1. rhombohedral lanthanum aluminium oxide (R-3c, no. 167), diffusion of interstitial Cr, path: the lowest for long-range travel, charge +2: PBEsol (remark: rough, as the host's stress is far from linear; a rival form or path lies close; the supercell may bias an open shell's anisotropy; not checked against measurements) lowest principal value of the saddle's elastic dipole less the ground state's orientation average (positive if it expands the crystal) -9.2 eV, middle principal value of the saddle's elastic dipole less the ground state's orientation average (positive if it expands the crystal) -6.0 eV, highest principal value of the saddle's elastic dipole less the ground state's orientation average (positive if it expands the crystal) 31.2 eV